Simulation summary

- CsAcSe2 (P63/mmc): optB86b-vdW mean atomic volume 38 Å³ per atom
- ScInN2 (R3m): optB88-vdW mean atomic volume 15 Å³ per atom
- BaLaCoO4 (I4mm): HSE06 (remark: doubtful: it relaxed to a cell whose proportions differ from the given one's by over 8%) mean atomic volume 14 Å³ per atom
- NaZnCdGaO4 (I-4): r2SCAN+rVV10 (remark: doubtful: it relaxed to a cell whose proportions differ from the given one's by over 8%) mean atomic volume 13 Å³ per atom